triclinic Mn3Cr2V(PO4)6 in P1 by r²SCAN+U → electron occupation of the 3p subshell per phosphorus atom 1.0, occupied P 3p band centre relative to the VBM -6.82 eV, electron occupation of the 2p subshell per oxygen atom 5.0, occupied O 2p band centre relative to the VBM -4.66 eV
tetragonal YIr2Ge2 in P4/nmm by DFT-r2SCAN → electron occupation of the 4p subshell per germanium atom 2.8, EF-referenced center of mass of the occupied Ge 4p partial DOS -4.24 eV